{"compound": "Ba5Hf2N6", "space_group": "P-1, triclinic", "method": "r²SCAN", "stiffness matrix element C24 [GPa]": -6.7, "stiffness matrix element C25 [GPa]": -4.0, "stiffness matrix element C26 [GPa]": -5.0, "stiffness matrix element C34 [GPa]": -2.0, "stiffness matrix element C35 [GPa]": -0.8, "stiffness matrix element C36 [GPa]": 4.9}
{"compound": "MnO6RhTa", "space_group": "P4_2nm, tetragonal", "method": "r2SCAN+U", "stiffness matrix element C11 [GPa]": 306, "stiffness matrix element C12 [GPa]": 237, "stiffness matrix element C13 [GPa]": 177, "stiffness matrix element C33 [GPa]": 424, "stiffness matrix element C44 [GPa]": 109, "stiffness matrix element C66 [GPa]": 243}
{"compound": "Y4HfP5", "space_group": "I4/mmm", "method": "r²SCAN", "stiffness matrix element C11 [GPa]": 189, "stiffness matrix element C12 [GPa]": 79.0, "stiffness matrix element C13 [GPa]": 31.6, "stiffness matrix element C33 [GPa]": 237, "stiffness matrix element C44 [GPa]": 56.3, "stiffness matrix element C66 [GPa]": 101}
{"compound": "Tm2Cu(SO4)2(TeO3)2", "space_group": "P-1", "method": "r²SCAN", "stiffness matrix element C45 [GPa]": 5.8, "stiffness matrix element C46 [GPa]": -3.5, "stiffness matrix element C56 [GPa]": 1.7}
{"compound": "Sc6PdP2Se3", "space_group": "C2/m", "method": "r²SCAN", "stiffness matrix element C44 [GPa]": 72.9, "stiffness matrix element C55 [GPa]": 41.4, "stiffness matrix element C66 [GPa]": 39.1, "stiffness matrix element C15 [GPa]": 14.8, "stiffness matrix element C25 [GPa]": -7.5, "stiffness matrix element C35 [GPa]": -9.7}
{"compound": "Ti5Cu", "space_group": "Cmmm", "method": "r²SCAN", "stiffness matrix element C11 [GPa]": 157, "stiffness matrix element C12 [GPa]": 101, "stiffness matrix element C13 [GPa]": 89.8, "stiffness matrix element C22 [GPa]": 140, "stiffness matrix element C23 [GPa]": 102, "stiffness matrix element C33 [GPa]": 153}
{"compound": "Ni3Sc2Y", "space_group": "P4/mmm, tetragonal", "method": "r²SCAN", "stiffness matrix element C11 [GPa]": 165, "stiffness matrix element C12 [GPa]": 74.1, "stiffness matrix element C13 [GPa]": 77.2, "stiffness matrix element C33 [GPa]": 170, "stiffness matrix element C44 [GPa]": 39.4, "stiffness matrix element C66 [GPa]": 46.7}
{"compound": "Au7Ca2In", "space_group": "P-4m2, tetragonal", "method": "r²SCAN", "remark": "elastically unstable", "stiffness matrix element C11 [GPa]": 89.5, "stiffness matrix element C12 [GPa]": 91.5, "stiffness matrix element C13 [GPa]": 79.4, "stiffness matrix element C33 [GPa]": 150, "stiffness matrix element C44 [GPa]": 22.5, "stiffness matrix element C66 [GPa]": 35.4}
{"compound": "GeTe (germanium(II) telluride)", "space_group": "R-3m, rhombohedral", "method": "r2SCAN+rVV10", "stiffness matrix element C11 [GPa]": 97.6, "stiffness matrix element C12 [GPa]": 21.1, "stiffness matrix element C13 [GPa]": 7.1, "stiffness matrix element C33 [GPa]": 31.4, "stiffness matrix element C44 [GPa]": 11.5, "stiffness matrix element C14 [GPa]": -0.2}
{"compound": "La6Se5", "space_group": "C2/m, monoclinic", "method": "r2SCAN+rVV10", "stiffness matrix element C44 [GPa]": 45.6, "stiffness matrix element C55 [GPa]": 48.6, "stiffness matrix element C66 [GPa]": 31.8, "stiffness matrix element C15 [GPa]": -21.2, "stiffness matrix element C25 [GPa]": 20.5, "stiffness matrix element C35 [GPa]": -0.5}
{"compound": "Cs2U2O7 (caesium diuranate)", "space_group": "C2/m, monoclinic", "method": "r²SCAN", "stiffness matrix element C46 [GPa]": -2.4}
{"compound": "BaCr4Mn3O12", "space_group": "Im-3, cubic", "method": "r2SCAN+U", "stiffness matrix element C11 [GPa]": 356, "stiffness matrix element C12 [GPa]": 139, "stiffness matrix element C44 [GPa]": 89.0}
{"compound": "GaSc4Te3", "space_group": "P2/c, monoclinic", "method": "r²SCAN", "stiffness matrix element C11 [GPa]": 117, "stiffness matrix element C12 [GPa]": 35.1, "stiffness matrix element C13 [GPa]": 45.3, "stiffness matrix element C22 [GPa]": 112, "stiffness matrix element C23 [GPa]": 43.2, "stiffness matrix element C33 [GPa]": 105}
{"compound": "CrIr5Ru2", "space_group": "Fmm2, orthorhombic", "method": "r²SCAN", "stiffness matrix element C11 [GPa]": 612, "stiffness matrix element C12 [GPa]": 182, "stiffness matrix element C13 [GPa]": 194, "stiffness matrix element C22 [GPa]": 619, "stiffness matrix element C23 [GPa]": 190, "stiffness matrix element C33 [GPa]": 604}
{"compound": "Al3CrS6", "space_group": "R3, rhombohedral", "method": "r²SCAN", "stiffness matrix element C15 [GPa]": -2.2}
{"compound": "Mn", "space_group": "Cmcm", "method": "r²SCAN", "stiffness matrix element C11 [GPa]": 117, "stiffness matrix element C12 [GPa]": 67.2, "stiffness matrix element C13 [GPa]": 7.4, "stiffness matrix element C22 [GPa]": 147, "stiffness matrix element C23 [GPa]": 26.1, "stiffness matrix element C33 [GPa]": 187}
{"compound": "CsNiF3", "space_group": "R-3m", "method": "r2SCAN+U", "stiffness matrix element C11 [GPa]": 79.3, "stiffness matrix element C12 [GPa]": 32.6, "stiffness matrix element C13 [GPa]": 30.2, "stiffness matrix element C33 [GPa]": 108, "stiffness matrix element C44 [GPa]": 24.4, "stiffness matrix element C14 [GPa]": 0.9}
{"compound": "Mo2O12P3", "space_group": "P1, triclinic", "method": "r2SCAN+U", "stiffness matrix element C45 [GPa]": -9.6, "stiffness matrix element C46 [GPa]": 8.4, "stiffness matrix element C56 [GPa]": -7.1}
{"compound": "Bi4TeY5", "space_group": "I4/m, tetragonal", "method": "r2SCAN+rVV10", "stiffness matrix element C11 [GPa]": 136, "stiffness matrix element C12 [GPa]": 32.0, "stiffness matrix element C13 [GPa]": 17.2, "stiffness matrix element C33 [GPa]": 153, "stiffness matrix element C44 [GPa]": 25.5, "stiffness matrix element C66 [GPa]": 40.3}
{"compound": "B2Se7Tl2", "space_group": "C2/c, monoclinic", "method": "r2SCAN+rVV10", "stiffness matrix element C11 [GPa]": 43.8, "stiffness matrix element C12 [GPa]": 21.4, "stiffness matrix element C13 [GPa]": 17.5, "stiffness matrix element C22 [GPa]": 27.5, "stiffness matrix element C23 [GPa]": 19.8, "stiffness matrix element C33 [GPa]": 52.4}
{"compound": "C4PtSc3", "space_group": "Immm, orthorhombic", "method": "r²SCAN", "stiffness matrix element C11 [GPa]": 296, "stiffness matrix element C12 [GPa]": 104, "stiffness matrix element C13 [GPa]": 89.6, "stiffness matrix element C22 [GPa]": 435, "stiffness matrix element C23 [GPa]": 134, "stiffness matrix element C33 [GPa]": 393}
{"compound": "ScHfCoSi2", "space_group": "C2/m", "method": "r²SCAN", "stiffness matrix element C11 [GPa]": 290, "stiffness matrix element C12 [GPa]": 101, "stiffness matrix element C13 [GPa]": 70.6, "stiffness matrix element C22 [GPa]": 257, "stiffness matrix element C23 [GPa]": 80.2, "stiffness matrix element C33 [GPa]": 293}
{"compound": "Ba3MoO9Ti2", "space_group": "C2/m, monoclinic", "method": "r2SCAN+U", "stiffness matrix element C46 [GPa]": 3.7}
{"compound": "Ag2GaIn8", "space_group": "C2/m, monoclinic", "method": "r²SCAN", "stiffness matrix element C46 [GPa]": 2.2}
{"compound": "Au2In2Y", "space_group": "Pmmn, orthorhombic", "method": "r²SCAN", "stiffness matrix element C11 [GPa]": 130, "stiffness matrix element C12 [GPa]": 53.9, "stiffness matrix element C13 [GPa]": 63.9, "stiffness matrix element C22 [GPa]": 119, "stiffness matrix element C23 [GPa]": 64.2, "stiffness matrix element C33 [GPa]": 121}
{"compound": "B4Mg3O16V5", "space_group": "P1, triclinic", "method": "r2SCAN+U", "stiffness matrix element C11 [GPa]": 228, "stiffness matrix element C12 [GPa]": 97.2, "stiffness matrix element C13 [GPa]": 89.5, "stiffness matrix element C22 [GPa]": 288, "stiffness matrix element C23 [GPa]": 110, "stiffness matrix element C33 [GPa]": 343}
{"compound": "Ge2PtSr2", "space_group": "C2/m, monoclinic", "method": "r²SCAN", "stiffness matrix element C11 [GPa]": 77.7, "stiffness matrix element C12 [GPa]": 39.8, "stiffness matrix element C13 [GPa]": 34.8, "stiffness matrix element C22 [GPa]": 107, "stiffness matrix element C23 [GPa]": 44.6, "stiffness matrix element C33 [GPa]": 102}
{"compound": "Mg2NiPd", "space_group": "P4/mmm, tetragonal", "method": "r²SCAN", "stiffness matrix element C11 [GPa]": 123, "stiffness matrix element C12 [GPa]": 84.4, "stiffness matrix element C13 [GPa]": 89.6, "stiffness matrix element C33 [GPa]": 124, "stiffness matrix element C44 [GPa]": 70.5, "stiffness matrix element C66 [GPa]": 71.0}
{"compound": "BaMg(SeO4)2", "space_group": "R-3", "method": "r²SCAN", "stiffness matrix element C15 [GPa]": -1.1}
{"compound": "BaBi2LaS6", "space_group": "P2_1/c, monoclinic", "method": "r2SCAN+rVV10", "stiffness matrix element C11 [GPa]": 82.3, "stiffness matrix element C12 [GPa]": 27.4, "stiffness matrix element C13 [GPa]": 43.4, "stiffness matrix element C22 [GPa]": 92.5, "stiffness matrix element C23 [GPa]": 41.6, "stiffness matrix element C33 [GPa]": 86.2}
{"compound": "PdAg2Zn9", "space_group": "P-1", "method": "r²SCAN", "stiffness matrix element C24 [GPa]": -3.2, "stiffness matrix element C25 [GPa]": 2.9, "stiffness matrix element C26 [GPa]": 3.6, "stiffness matrix element C34 [GPa]": 5.8, "stiffness matrix element C35 [GPa]": 5.0, "stiffness matrix element C36 [GPa]": -0.8}
{"compound": "Ag2AuGaY4", "space_group": "R-3m, rhombohedral", "method": "r²SCAN", "stiffness matrix element C11 [GPa]": 121, "stiffness matrix element C12 [GPa]": 58.8, "stiffness matrix element C13 [GPa]": 53.5, "stiffness matrix element C33 [GPa]": 126, "stiffness matrix element C44 [GPa]": 29.0, "stiffness matrix element C14 [GPa]": -8.9}